Calculated properties

SrPtZn in P4/nmm, (100) surface, 4.3 Å film
functional: HSE06
E_vac − E_F: 2.63 eV

Mo2SSe2Te in P-6m2, hexagonal, P atom occupying a S lattice site (P(S)), x_P = 25%
functional: r2SCAN+D3(BJ)
remark: doubtful
net spin magnetic moment per cell: 0.168 μ_B
largest single-site spin moment (m_max): 0.040 μ_B

RhCo4Ga5 in P4/mmm, tetragonal, (110) slab, thickness t = 4.1 Å
functional: LDA
remark: doubtful: it includes the strain energy of another functional's geometry
surface energy σ: 2.09 J/m^2

HgGeSe in Pmn2_1, orthorhombic, (100) slab, thickness t = 11.6 Å
functional: PBEsol+D3(BJ)
IP: 4.58 eV